Simulation summary

NbO2I (Pnma) | r2SCAN+rVV10 (remark: without LO-TO splitting) | highest phonon wavenumber at q = 0 (without LO–TO splitting) 765 cm-1
Na₂BiCuCl₆ (sodium bismuth copper chloride) (#146) | r2SCAN, for one domain at 0 K | absolute value of the piezoelectric charge constant d33 along the c axis 15.4 pC/N
TlSnBrF₂ (#38) | rev-vdW-DF2 | V/N 27.4 Å^3/atom
YRuOsSb (yttrium ruthenium osmium antimonide) (#129) | r2SCAN+rVV10 | D_calc 11.89 g/cm^3 | E_hull (compound itself excluded from the hull) 494 meV per atom | cohesive energy (E_coh) 5.77 eV per atom | DOS at EF 0.02 per eV per atom
CaZr(BO₃)₂ (#148) | HSE06 | computed minimum direct band gap 6.29 eV
Y₃ScS₂Cl₄ (#156) | r2SCAN+rVV10 | energy width ΔE of the transparent range above the lowest plasmon resonance 1.59 eV | width of the spectral range with hyperbolic behavior 1.45 eV | C*ab 9 | L* value 69 | CIELAB a* 5 | CIELAB b* -7
Li-Sr-Hg compound Li₂SrHg (#225) | r²SCAN | net spin moment 0.19 Bohr magnetons per atom
Ti3Ni3Sb4 (I-43d) | r²SCAN | formation enthalpy -0.43 eV per atom
RbAg₃Nb₄O₁₂ (rubidium silver niobium oxide) (#12) | HSE06 | computed VBM–CBM gap 3.33 eV
Hg4(BF4)F (P1) | HSE06 | computed minimum direct band gap 1.85 eV
TiTaH₃ (titanium tantalum hydride) (#67) | r²SCAN | V/N 8.5 Å^3/atom
Na₂PtTe₂ (sodium platinum telluride) (#71) | r2SCAN+rVV10 | net spin moment 0.00 Bohr magnetons per atom